First-principles data

## a-InGaO (In:Ga = 1:5), Ga atom (neighbours O at 1.82, 1.82, 1.87 and 1.87 Å; nearest metal Ga at 2.88 Å; 3.35 Å from the defect) at interstitial H (charge +1; as a hydroxyl; nearest metals Ga at 2.5 Å, Ga at 2.6 Å, In at 2.7 Å, Ga at 3.2 Å and Ga at 3.4 Å)
r2SCAN ΔSCF results
remark: not checked against measurements; a learned potential made the glass; includes a lasting rearrangement of the glass; without the cell's charged background, about 0.2 eV higher per unit of positive charge
core-electron binding energy shift ΔCEBE of Ga 2p from the Ga mean in the defect-free film: 0.20 eV

## amorphous Ga-Zn oxide (Ga:Zn = 2:1), Ga atom (neighbours O at 1.85, 1.88, 1.89 and 1.89 Å; nearest metal Ga at 2.98 Å), defect-free, quenched sample 6
LAK ΔSCF on r2SCAN geometries results
remark: not checked against measurements; a learned potential made the glass
core-electron binding energy shift ΔCEBE of Ga 2p from the Ga mean in the defect-free film: 0.17 eV

## a-GaZnO (Ga:Zn = 1:5), Ga atom (neighbours O at 1.84, 1.85 and 1.86 Å; H at 1.62 Å; nearest metal Zn at 3.01 Å; 1.62 Å from the defect) at an O vacancy holding one H (charge +1; as H on metal; the missing O was bonded to 2 Ga and 1 Zn; nearest metals Ga at 1.7 Å, Zn at 2.0 Å, Ga at 2.9 Å, Zn at 3.1 Å and Ga at 3.4 Å)
r2SCAN ΔSCF results
remark: not checked against measurements; a learned potential made the glass; without the cell's charged background, about 0.2 eV higher per unit of positive charge
core-electron binding energy shift ΔCEBE of Ga 2p from the Ga mean in the defect-free film: 0.46 eV